Simulation summary

tetragonal Ti-Ga-Al compound TiGaAl in P4/nmm, No. 129, cell parameters taken from HfGaAl; vdW-DF-cx; N(E) within ~0.2 eV of EF: 0.573 states/eV per atom